Computed values

gaseous TaBr2, name: tantalum dibromide by binary-encounter-Bethe (BEB) theory on G0W0 levels//ωB97X-D3(BJ) (remark: not checked against measurements; a ground state's spin is unsure) => total electron-impact ionization cross section at 50 eV 14.3 Å², total electron-impact ionization cross section at 70 eV 14.3 Å², total electron-impact ionization cross section at 100 eV 13.3 Å², total electron-impact ionization cross section at 200 eV 9.91 Å², total electron-impact ionization cross section at 500 eV 5.56 Å², total electron-impact ionization cross section at 1000 eV 3.31 Å²
gaseous Si(NCO), name: (isocyanato)silicon by binary-encounter-Bethe (BEB) theory on G0W0 levels//ωB97X-D3(BJ) (remark: not checked against measurements) => total electron-impact ionization cross section at 50 eV 7.93 Å², total electron-impact ionization cross section at 70 eV 8.29 Å², total electron-impact ionization cross section at 100 eV 8.03 Å², total electron-impact ionization cross section at 200 eV 6.37 Å², total electron-impact ionization cross section at 500 eV 3.77 Å², total electron-impact ionization cross section at 1000 eV 2.29 Å²
gaseous W(C6H6), name: (benzene)tungsten by binary-encounter-Bethe (BEB) theory on G0W0 levels//ωB97X-D3(BJ) (remark: not checked against measurements; a ground state's spin is unsure) => total electron-impact ionization cross section at 50 eV 21.8 Å², total electron-impact ionization cross section at 70 eV 22.1 Å², total electron-impact ionization cross section at 100 eV 21.0 Å², total electron-impact ionization cross section at 200 eV 16.1 Å², total electron-impact ionization cross section at 500 eV 9.29 Å², total electron-impact ionization cross section at 1000 eV 5.59 Å²
gaseous InMe(dmae), name: (2-dimethylaminoethoxo)(methyl)indium by binary-encounter-Bethe (BEB) theory on G0W0 levels//ωB97X-D3(BJ) (remark: not checked against measurements) => total electron-impact ionization cross section at 50 eV 22.4 Å², total electron-impact ionization cross section at 70 eV 23.8 Å², total electron-impact ionization cross section at 100 eV 23.3 Å², total electron-impact ionization cross section at 200 eV 18.8 Å², total electron-impact ionization cross section at 500 eV 11.3 Å², total electron-impact ionization cross section at 1000 eV 6.91 Å²
gaseous 4-ClC6H4NH2, name: 4-chloroaniline by binary-encounter-Bethe (BEB) theory on G0W0 levels//ωB97X-D3(BJ) (remark: not checked against measurements) => total electron-impact ionization cross section at 50 eV 18.8 Å², total electron-impact ionization cross section at 70 eV 19.8 Å², total electron-impact ionization cross section at 100 eV 19.1 Å², total electron-impact ionization cross section at 200 eV 15.1 Å², total electron-impact ionization cross section at 500 eV 8.77 Å², total electron-impact ionization cross section at 1000 eV 5.30 Å²
gaseous RhCp(py), name: (cyclopentadienyl)(pyridine)rhodium by binary-encounter-Bethe (BEB) theory on G0W0 levels//ωB97X-D3(BJ) (remark: not checked against measurements) => total electron-impact ionization cross section at 50 eV 31.7 Å², total electron-impact ionization cross section at 70 eV 33.3 Å², total electron-impact ionization cross section at 100 eV 32.4 Å², total electron-impact ionization cross section at 200 eV 25.7 Å², total electron-impact ionization cross section at 500 eV 15.1 Å², total electron-impact ionization cross section at 1000 eV 9.19 Å²
gaseous VH(NHMe)3, name: hydridotris(methylamido)vanadium by binary-encounter-Bethe (BEB) theory on Hartree-Fock orbitals with an ωB97M-V threshold (remark: not checked against measurements; its ionization threshold is unsure) => total electron-impact ionization cross section at 50 eV 18.1 Å², total electron-impact ionization cross section at 70 eV 19.4 Å², total electron-impact ionization cross section at 100 eV 19.1 Å², total electron-impact ionization cross section at 200 eV 15.5 Å², total electron-impact ionization cross section at 500 eV 9.27 Å², total electron-impact ionization cross section at 1000 eV 5.66 Å²
gaseous WF(NH2), name: amidofluorotungsten by binary-encounter-Bethe (BEB) theory on G0W0 levels//ωB97X-D3(BJ) (remark: not checked against measurements; a ground state's spin is unsure) => total electron-impact ionization cross section at 50 eV 9.81 Å², total electron-impact ionization cross section at 70 eV 10.2 Å², total electron-impact ionization cross section at 100 eV 9.92 Å², total electron-impact ionization cross section at 200 eV 7.99 Å², total electron-impact ionization cross section at 500 eV 4.79 Å², total electron-impact ionization cross section at 1000 eV 2.94 Å²
gaseous HfCl2(OH), name: dichloro(hydroxo)hafnium by binary-encounter-Bethe (BEB) theory on G0W0 levels//ωB97X-D3(BJ) (remark: not checked against measurements) => total electron-impact ionization cross section at 50 eV 12.9 Å², total electron-impact ionization cross section at 70 eV 13.5 Å², total electron-impact ionization cross section at 100 eV 13.0 Å², total electron-impact ionization cross section at 200 eV 10.2 Å², total electron-impact ionization cross section at 500 eV 5.93 Å², total electron-impact ionization cross section at 1000 eV 3.58 Å²
gaseous Nb(NMe2)4, name: tetrakis(dimethylamido)niobium by binary-encounter-Bethe (BEB) theory on G0W0 levels//ωB97X-D3(BJ) (remark: not checked against measurements) => total electron-impact ionization cross section at 50 eV 40.6 Å², total electron-impact ionization cross section at 70 eV 42.5 Å², total electron-impact ionization cross section at 100 eV 41.0 Å², total electron-impact ionization cross section at 200 eV 32.3 Å², total electron-impact ionization cross section at 500 eV 18.8 Å², total electron-impact ionization cross section at 1000 eV 11.4 Å²
gaseous Ta(NtBu)(OH)2, name: (tert-butylimido)dihydroxotantalum by binary-encounter-Bethe (BEB) theory on G0W0 levels//ωB97X-D3(BJ) (remark: not checked against measurements) => total electron-impact ionization cross section at 50 eV 22.4 Å², total electron-impact ionization cross section at 70 eV 23.7 Å², total electron-impact ionization cross section at 100 eV 23.1 Å², total electron-impact ionization cross section at 200 eV 18.5 Å², total electron-impact ionization cross section at 500 eV 11.0 Å², total electron-impact ionization cross section at 1000 eV 6.66 Å²
gaseous TiF(NH2), name: amidofluorotitanium by binary-encounter-Bethe (BEB) theory on G0W0 levels//ωB97X-D3(BJ) (remark: not checked against measurements) => total electron-impact ionization cross section at 50 eV 7.67 Å², total electron-impact ionization cross section at 70 eV 8.29 Å², total electron-impact ionization cross section at 100 eV 8.31 Å², total electron-impact ionization cross section at 200 eV 6.99 Å², total electron-impact ionization cross section at 500 eV 4.33 Å², total electron-impact ionization cross section at 1000 eV 2.69 Å²
gaseous InMe(SiMe3), name: methyl(trimethylsilyl)indium by binary-encounter-Bethe (BEB) theory on G0W0 levels//ωB97X-D3(BJ) (remark: not checked against measurements) => total electron-impact ionization cross section at 50 eV 21.4 Å², total electron-impact ionization cross section at 70 eV 22.0 Å², total electron-impact ionization cross section at 100 eV 21.0 Å², total electron-impact ionization cross section at 200 eV 16.3 Å², total electron-impact ionization cross section at 500 eV 9.52 Å², total electron-impact ionization cross section at 1000 eV 5.77 Å²
gaseous Mo(C4H6)(CO)2, name: (butadiene)dicarbonylmolybdenum by binary-encounter-Bethe (BEB) theory on G0W0 levels//ωB97X-D3(BJ) (remark: not checked against measurements) => total electron-impact ionization cross section at 50 eV 22.4 Å², total electron-impact ionization cross section at 70 eV 23.7 Å², total electron-impact ionization cross section at 100 eV 23.1 Å², total electron-impact ionization cross section at 200 eV 18.5 Å², total electron-impact ionization cross section at 500 eV 11.0 Å², total electron-impact ionization cross section at 1000 eV 6.68 Å²
gaseous GeF, name: fluorogermylidyne radical by binary-encounter-Bethe (BEB) theory on G0W0 levels//ωB97X-D3(BJ) (remark: not checked against measurements) => total electron-impact ionization cross section at 50 eV 4.61 Å², total electron-impact ionization cross section at 70 eV 4.79 Å², total electron-impact ionization cross section at 100 eV 4.64 Å², total electron-impact ionization cross section at 200 eV 3.71 Å², total electron-impact ionization cross section at 500 eV 2.22 Å², total electron-impact ionization cross section at 1000 eV 1.36 Å²